DFT results

Crystal & Space group & Case & Functional & Result \\
\hline
yttrium nickel boride YNiB$_{2}$ & #38 & under 6 GPa & PBEsol & volume per atom 12.8 A^3/atom \\
indium bismuth selenide In$_{2}$BiSe & #166 & using the In$_{2}$BiTe cell parameters & OFR2 & near-Fermi-level density of states (DOS, window half-width ≈ 0.2 eV) 0.436 states/eV per atom; mean Fermi velocity ⟨v$_{F}$⟩ 8.026 10⁵ m/s \\